DFT results

## La5NiTe2(010) slab (Pbam), film thickness 12.5 Å
DFT-r2SCAN results
surface energy: 0.72 J/m²

## LaYSc2O6 (Pmn21), (110) surface, 9.3 Å film
DFT-r2SCAN results
surface energy: 1.92 J/m²